Simulation summary

- amorphous SiO₂ film surface with an areal OH density of 4.1/nm², reaction O-H* + MoOCl4 → O-MoOCl3* + HCl at a full inhibitor layer of butylphosphonic acid (bound by BuPO3H2 + OH* → PC4H10O3* + H2O; 3.4 per nm²), less one molecule per cell,, cell footprint 1.45 nm²: HSE06-D3(BJ)//r2SCAN+rVV10 (remark: not checked against measurements; one patch of a glass that a learned potential made; the slab has a lower form) ΔE‡ relative to the separated reactants 0.74 eV, activation energy E_a referenced to the adsorbed state 2.22 eV, shift of the transition-state energy by the inhibitor, inhibited less uninhibited surface, each at its best site 1.14 eV, E(adsorbed products) − E(separated reactants) -0.23 eV, reaction energy from the separated reactants to the separated products -0.10 eV